Calculated properties

* ZnPt₅P (P4/mmm): r2SCAN T_c (μ* = 0.10) 0.00 K, T_c (μ* = 0.16) 0.00 K
* Ba₄Sb₂O (I4mm): r2SCAN+rVV10 max. phonon frequency 350 cm^-1, frequency of the highest longitudinal optical (LO) mode at the Γ point 260 cm^-1, arithmetic mean of the phonon frequencies 105 cm^-1, Debye characteristic temperature from the first moment of the phonon spectrum 202 K, largest gap in the phonon spectrum 31 cm^-1, zero-point vibrational energy (ZPVE) 19.6 meV/atom